Computed values

At the DFT (PBEsol) level, Rb2K2Mg4BiSb3 (space group I4mm, #107) shows an electron effective mass of 0.12 m_e.

According to DFT (PBEsol), AgCuAl2Se4 (space group Amm2, #38) has an electron effective mass of 0.10 m_e.